First-principles data

DFT-PBEsol run on TiRuRhIn in F-43m finished: bulk modulus B0 = 210 GPa
PET-MAD-S 1.6 (machine-learned potential) run on Rb2TaF2Br4 in C2/m finished: bulk modulus B0 = 11 GPa